At the DFT-PBEsol level, orthorhombic BiSnAuAg4Sb in I2_12_12_1, #24 (remark: doubtful: the cell and its end members may not have kept one structure) shows a mixing energy relative to Ag4AuSnSb2 and Ag4AuSnBi2 in the P-4m2 structure of 0.947 meV atom⁻¹.